Calculated properties

PBEsol predicts that MnFePd3Ni3 (Pmmm) has an energy of formation of -0.09 eV/atom.

PBEsol gives AlIrCo2 (Immm) an energy of formation of -0.25 eV/atom.

r²SCAN predicts that rock-salt GaP has an energy of formation of -0.04 eV/atom. When GaP (cubic, F-43m) is measured, the formation enthalpy is -102.5 kJ/mol (298 K).

PBE predicts that NbZr2N3 (P-3m1) (remark: doubtful: it includes the strain energy of another functional's geometry) has an energy of formation of -1.49 eV/atom.

PBE+D3(BJ) predicts that ordered Hf0.75Ti0.25S2 (P2/m) has an energy of formation of -1.61 eV/atom.

SevenNet-0 (machine-learned potential) predicts that ordered InP0.4Sb0.6 (I-4m2) has an energy of formation of -0.12 eV/atom.

PET-OMat-S (machine-learned potential) gives Y3ScAu4 (Im-3m) an energy of formation of -0.85 eV/atom.

rVV10 predicts that SnZrSrCaO6 (F-43m) has an energy of formation of -2.87 eV/atom.

MS2 predicts that Ni7PdGe7Si (Pm) (remark: doubtful: it includes the strain energy of another functional's geometry) has an energy of formation of -0.36 eV/atom.

PBE+D3(BJ) gives In3Ga3As2Sb4 (Cm) an energy of formation of -0.10 eV/atom.

SevenNet-0 (machine-learned potential) predicts that Sn2InCuO6 (Amm2) has an energy of formation of -1.11 eV/atom.

r²SCAN predicts that MoSiO4 (Cmmm) (remark: doubtful: it includes the strain energy of another functional's geometry) has an energy of formation of -2.45 eV/atom.